compound & symmetry & system & functional & remark & result \\
\hline
clean MgO(100) slab & - & F atom (bonded to Mg of the surface; accepting an H bond from O) of reacted HF (split into F (on Mg) and H (on O)), surface coverage 0.71 nm⁻² & r²SCAN+rVV10 & other products may be lower & interatomic distance of the F-Mg bond (adsorbate to substrate) 1.94 Å; H-bond distance as acceptor, measured to the H on the donor O 1.39 Å; vertical distance above the highest heavy atom of the adsorbate-free surface 1.9 Å \\
S at the coincidence interface of Cu(111) with two sheets of graphene & - & most stable interstitial site, one solute atom per 0.66 nm², matched at 12:13 surface cells, rotated by 16.1°, graphene strained by -1.5% and -1.5% & r²SCAN+rVV10 & not checked against measurements; an idealized interface, with no sites tried inside the graphene & segregation energy relative to a substitutional site in bulk Cu (negative = favorable segregation) -0.69 eV \\
non-crystalline In–Ga–Zn oxide with [In]:[Ga]:[Zn] = 2:2:1 & - & Ga atom (bonded to 4 O; 2.80 Å from the defect) at interstitial H (charge -1; as a hydroxyl; nearest metals Zn at 2.5 Å, Ga at 2.5 Å, In at 2.7 Å, Ga at 2.8 Å and Ga at 2.8 Å) & LAK on r²SCAN geometries & such values missed their lab check; a learned potential made the glass; metals trap two of the electrons, and in HSE06 such forms are almost never as stable as charge +1 & ⁷¹Ga C_Q -18.6 MHz \\
SiH$_{4}$ on non-crystalline Al$_{2}$O$_{3}$ with 7.2 F per nm² & - & coverage 0.90 × 10¹⁴ cm⁻², molecular state & r²SCAN+rVV10 & one small patch, and a learned potential made the glass; the surface is metastable, as it has a lower form & d$_{min}$(H_ads-Al_surf) 1.98 Å; maximum change in Si–H bond length upon adsorption 0.032 Å \\
gas-phase ion-pair formation e⁻ + AsH2(NHtBu) → AsH2⁻ + NHtBu⁺ (rearranged) + e⁻ & - & - & ωB97M-V//ωB97X-D3(BJ) & not checked against measurements & thermochemical threshold E$_{th}$(0 K) 6.22 eV \\
RuO$_{4}$ on β-Si$_{3}$N$_{4}$(0001) with surface coverages of 6.0 OH/nm² and 6.0 NH/nm² & - & coverage 0.67 × 10¹⁴ cm⁻², molecular state & RPBE-D3//r²SCAN+rVV10 & not checked against measurements; the surface is metastable, as it has a lower form & adsorption energy, negative when adsorption is favourable -0.44 eV \\
OH-terminated amorphous HfO$_{2}$ (6.7 OH nm⁻²) & - & reaction GeH4 → GeH3* + H* (with the H going to the surface's O), in-plane cell area 1.19 nm², pressure of the gas 10 Pa & transition-state theory on optB88-vdW//r²SCAN+rVV10 & r2SCAN+rVV10 missed its lab check on sticking probabilities; a by-product's leaving isn't counted; one patch of a glass that a learned potential made; other bonds change too; the product can fall back, so it assumes a further step that takes 1 s; with estimated vibrations & log10 of net reaction events per site per second at 150 °C, disregarding competing reactions -18.6; log10 of net reaction events per site per second at 250 °C, disregarding competing reactions -17.6; log10 of net reaction events per site per second at 350 °C, disregarding competing reactions -16.9; log10 of net reaction events per site per second at 450 °C, disregarding competing reactions -16.5 \\
reaction NbCp2* → Nb(Cp)* + (Cp)* on Si-terminated NbSi2(10-12) & - & - & harmonic transition-state theory on r²SCAN+rVV10//rev-vdW-DF2 & the same calculation in rev-vdW-DF2 missed its lab check on barriers & 200 °C forward rate constant, log10(k/s⁻¹) 10.6; 300 °C forward rate constant, log10(k/s⁻¹) 11.1; 400 °C forward rate constant, log10(k/s⁻¹) 11.4; log10(k$_{rev}$/s⁻¹) at 300 °C, per site at unit coverages 0.6 \\
intermetallic La$_{2}$Sn$_{5}$ & Cmmm & r2SCAN cell and atomic positions, with b > c > a & r²SCAN + SOC + Boltzmann transport with a constant mean free path & not checked against measurements & relative resistivity change in a transverse magnetic field (orbital effect, averaged over three axes, B times mean free path of 100 T nm) 9.9 %; relative resistivity change in a transverse magnetic field (orbital effect, averaged over three axes, B times mean free path of 1000 T nm) 170 %; longitudinal orbital magnetoresistance Δρ/ρ at Bℓ = 100 T nm, averaged over three axes 4.7 %; longitudinal orbital magnetoresistance Δρ/ρ at Bℓ = 1000 T nm, averaged over three axes 44 % \\
Ru & P6$_{3}$/mmc & self-supporting film (orientation (11$\bar{2}$0), thickness 0.41 nm), 3 monolayers & r²SCAN & not checked against measurements; magnetic here, unlike the bulk, perhaps spuriously & energy per atom relative to the bulk crystal at 0 K 1.383 eV per atom; excess energy normalized by the nominal surface area at 0 K 3.32 J m⁻² \\
polar o-Hf$_{0.5}$Zr$_{0.5}$O$_{2}$ co-doped with cation-site Al (3.12%) and anion-site F (1.56%) & - & σ = 0, Zr$_{16}$Hf$_{15}$AlO$_{63}$F SQS (one configuration), homogeneous P reversal through P4_2/nmc & r²SCAN+rVV10 & not checked against measurements & energy barrier for polarization reversal 52.3 meV per formula unit; ΔE between final and initial polarization states, E$_{final}$ − E$_{initial}$, with dopants kept on their original sites 11.1 meV per formula unit; ½ΔP on switching, c-axis component 49.9 μC/cm2 \\
rutile O$_{2}$Sn & - & Sn-site As, most stable geometry for each charge state & DD-r²SCAN & not checked against measurements & lowest of the three principal elastic dipole components, charge +1, Fermi level pinned to the VBM (positive = lattice dilation) -18.9 eV; intermediate principal value of the elastic dipole tensor (positive = expansive) for charge state +1, Fermi level at the VBM -17.5 eV; P$_{1}$ in the +1 charge state for E$_{F}$ = E$_{v}$ (elastic dipole principal values ordered P$_{1}$ ≥ P$_{2}$ ≥ P$_{3}$, positive for dilatation of the crystal) -10.7 eV \\
lone strontium (Sr) atom on free-standing monolayer hexagonal BN with a single B vacancy whose 3 surrounding atoms are O-substituted & - & at the saddle point for penetration through the sheet & r²SCAN+rVV10 & - & out-of-plane distance from the center plane of the sheet 0.41 Å; Bader charge of Sr 1.53 e; μ_Sr (Hirshfeld) 0.09 μ_B; total magnetization 0 μ_B; shortest Sr-O distance 2.33 Å; shortest Sr-B distance 2.37 Å \\
gaseous Mo(C6H6)⁻ & - & anion of: (benzene)molybdenum & ωB97M-V//ωB97X-D3(BJ) & - & lowest-energy spin multiplicity 2 \\
pseudomorphic Hf on Nb(100) & - & - & RPBE & the same calculation in r2SCAN+rVV10 missed its lab check on wetting & ΔE$_{f}$ (ML 1) per atom vs. unstrained bulk metal, negative for wetting -0.49 eV; ΔE$_{f}$ (ML 2) per atom vs. unstrained bulk metal 0.24 eV; ΔE$_{f}$ (ML 3) per atom vs. unstrained bulk metal 0.07 eV; difference in surface energy between the 1 ML-covered and clean substrate, film atoms referenced to the bulk metal -0.70 J m⁻²; E$_{b}$(1 ML) = (E$_{slab}$ + N E$_{atom}$ − E$_{ML}$/slab)/N 6.38 eV; subsurface burial energy of the first monolayer, per atom (negative if burial is favored) 0.85 eV \\
non-crystalline In-Zn oxide of metal composition In:Zn = 1:5 & - & O atom (bonded to 1 In and 3 Zn; 2.78 Å from the defect) at an O vacancy holding two H (charge 0; as two H on metals; the missing O was bonded to 1 In and 3 Zn; nearest metals Zn at 2.0 Å, Zn at 2.1 Å, In at 2.4 Å, Zn at 2.6 Å and Zn at 2.6 Å) & HSE06 on r²SCAN geometries & such values missed their lab check; a learned potential made the glass & ¹⁷O quadrupolar coupling constant C_Q 3.25 MHz \\
Pca2₁ HfO$_{2}$ with La on 12.5% and Ta on 12.5% of the cation sites & - & fully relaxed, single Hf$_{24}$La$_{4}$Ta$_{4}$O$_{64}$ SQS & r²SCAN+rVV10 & the polar phase is strongly distorted & volume per cation 34.97 Å^3; average polar anion displacement relative to the fluorite structure 0.179 Å \\
amorphous Ta2O5 & - & one N2 molecule, at one cell's bottleneck, in a ring of 6 Ta and 6 O atoms, centred 1.48 Å from the nearest atom of the undisturbed glass, closest contact N to O 2.38 Å & transition-state theory on r²SCAN+rVV10 & not checked against measurements; a learned potential made the glass; bonds of the glass change; a lower path may be missing; uncertain by an order of magnitude or more; a real film may be far more permeable & log10 of that cell's dilute-gas permeability in mol/(m s Pa) at 25 °C -60.2; log10 of that cell's dilute-gas permeability in mol/(m s Pa) at 200 °C -43.7; log10 of that cell's dilute-gas permeability in mol/(m s Pa) at 400 °C -35.3 \\
gaseous AlMe3(OMe2)⁻ & - & doublet, in loosely held pieces, anion of: (dimethyl ether)trimethylaluminium & ωB97X-D3(BJ) & - & stockholder (Hirshfeld) charge on Al 0.43 e; unpaired spin population on aluminum from Hirshfeld analysis 0.01 \\
bare (100)-oriented silicon surface with asymmetric dimers in a primitive (2×2) pattern & - & C atom (in CH3Cl2Si; bonded to 3 H and Si) of reacted SiMeCl3 (split into CH3Cl2Si (on Si) and Cl (on Si)), surface coverage 0.85 nm⁻² & PBEsol ΔSCF on r²SCAN+rVV10 geometries & its lab check passed, but had no case like this; other products may be lower & BE(C 1s) relative to E$_{vac}$ of the surface prior to adsorption (single-line experimental calibration) 289.40 eV \\
zinc blende AsGa & F$\bar{4}$3m & missing Ga atom, total magnetic moment 2 μB for q = -1 and 1 μB for q = -2 & HISS & such values missed their lab check & spectral width of the emission at T = 0 K (e⁻ capture, initial q = -1) 0.15 eV; emission linewidth at 0 K for hole capture by the -2 charge state 0.09 eV \\
C adatom on Ir(111) already carrying 3.9 CO species/nm² & - & in-plane cell area 1.03 nm² & r²SCAN+rVV10//rev-vdW-DF2 & the same calculation in rev-vdW-DF2 missed its lab check on clean surfaces & E$_{form}$ using CH$_{4}$ gas and H$_{2}$ gas as references 1.59 eV; E$_{ads}$ − E$_{ads}$(clean surface), positive if weaker 0.18 eV \\
alpha-GeTe & R3m & Rh on Ge's site & DD-RSH-CAM & this charge state isn't settled & minimum Rh–Te interatomic distance in charge state +1 2.67 Å; Rh displacement from the ideal lattice site, charge state +1 0.28 Å; minimum Rh–Te interatomic distance in charge state 0 2.66 Å; Rh displacement from the ideal lattice site, charge state 0 0.19 Å; minimum Rh–Ge interatomic distance in charge state -2 2.45 Å; Rh displacement from the ideal lattice site, charge state -2 2.73 Å \\
(0001) slab in vacuum with 3 cation layers cleaved from bulk wurtzite GaN (space group P6_3mc) & - & (2×2) cell, OH⁻(ads) on the (+) face, H⁺(ads) on the (−) face, 3 of each per 35 Å² & PBEsol on r²SCAN+rVV10 geometries & not checked against measurements; sensitive to the arrangement of H & vacuum level step across the film (positive-polarization side minus negative-polarization side) 2.39 eV \\
cubic diamond (Fd-3m) with 1.56% substitution of C by B (dopant density 2.8×10²¹ cm⁻³) & - & periodically repeated neutral dopants, lattice constants fixed at the undoped r2SCAN values, no SOC & r²SCAN & not checked against measurements & calculated undoped band-gap energy E$_{g0}$ 4.331 eV \\
an intermediate of the gas-phase reaction SiCl(CH3)3 + Si(NH2)(OSiH3)3 → Si(CH3)3(NHSi(OSiH3)3) + HCl & - & singlet, whose only reacting bonds are the old H-N and the new Si-N; second reactant: a molecular model of an amino group on oxide; surface modeled: silicon oxynitride & r²SCAN-D4//ωB97X-D3(BJ) & not checked against measurements & relative enthalpy ΔH at 298 K (isolated reactants taken as zero) 14.3 kJ/mol \\
bare Rh(111) & - & C atom (in C2H5; bonded to 3 H and C; one of 2 alike) of reacted GaEt3 (split into C2H5Ga (on Rh) and 2 × C2H5 (on Rh)), coverage 1.01 per nm² & r²SCAN+rVV10 & other products may be lower & d$_{min}$(C–H) 1.09 Å; longest C–H bond length 1.11 Å; length of the C–C bond 1.52 Å; vertical distance above the highest heavy atom of the adsorbate-free surface 2.8 Å \\
neutral Ne atom interacting with a neutral Os atom in vacuum & - & most stable electronic state found, E = 0 for the dissociated atoms & scalar-relativistic PBE0 & not checked against measurements; lacks spin-orbit coupling, which matters here & E$_{int}$ at R = 1.5 Å 9.004 eV; E$_{int}$ at R = 1.6 Å 6.125 eV; E$_{int}$ at R = 1.8 Å 2.861 eV; E$_{int}$ at R = 2 Å 1.386 eV; E$_{int}$ at R = 2.2 Å 0.722 eV; E$_{int}$ at R = 2.4 Å 0.398 eV \\
gas-phase reaction Al(iPr-amd)Cl2 → Al(CH3)Cl2 + CH3CH(CH3)NC(CH3)NCHCH3 & - & iPr-amd: N,N'-diisopropylacetamidinate & rev-vdW-DF2//PBE0-D3(BJ) & the same calculation in ωB97M-V missed its lab check on main-group barriers; the saddle lies below the separated products; a bond opens before this saddle, over an unknown barrier & activation enthalpy ΔH‡ at 298 K, one step 232.5 kJ/mol \\
4H-SiC/SiO$_{2}$ heterostructure formed on the polar faces (model no. 3) & - & C atom (bonded to 1 O at 1.48 Å and 3 Si at 1.89 to 1.91 Å; 0.8 Å into the 4H-SiC from the interface at the C face (000-1) of 4H-SiC) in a stack & PBEsol ΔSCF on HSE06 geometries & atoms' shifts narrowly missed their lab check; one small model of the interface & C 1s core-electron binding energy shift (ΔCEBE), with the 4H-SiC interior average set to zero 1.61 eV; initial-state term of ΔE$_{B}$(C 1s) relative to the mean E$_{B}$ inside the 4H-SiC 1.37 eV; ΔBE(C 1s) from final-state screening (vs. 4H-SiC interior average) 0.24 eV \\
gaseous AuI & - & name: gold monoiodide & ωB97M-V//ωB97X-D3(BJ) & - & cation energy change on optimisation from the neutral molecule's geometry 0.00 eV; ΔE for anion relaxation from the neutral equilibrium structure -0.15 eV \\
non-crystalline In–Ga–Zn oxide with [In]:[Ga]:[Zn] = 1:3:2 & - & Ga atom (neighbours O at 1.83, 1.84, 1.85 and 1.87 Å; nearest metal Ga at 3.04 Å; 4.5 Å from the defect) at an O vacancy (charge +1; the missing O was bonded to 2 In and 1 Ga; nearest metals In at 1.6 Å, In at 2.3 Å, Ga at 2.8 Å, Zn at 3.3 Å and Ga at 3.4 Å) & HSE06 on r²SCAN geometries & not checked against measurements; a learned potential made the glass; this method's Ga and In couplings were 30 to 70% too small in two measured radicals; the isotropic part lacks core polarization; this form is never the stable one in HSE06 & ⁶⁹Ga Fermi-contact hyperfine constant 48.0 MHz; principal hyperfine parameter A$_{ii}$(⁶⁹Ga), smallest by absolute value 45.7 MHz; intermediate-magnitude ⁶⁹Ga A-tensor principal component 45.9 MHz; largest-magnitude ⁶⁹Ga A-tensor principal component 52.5 MHz \\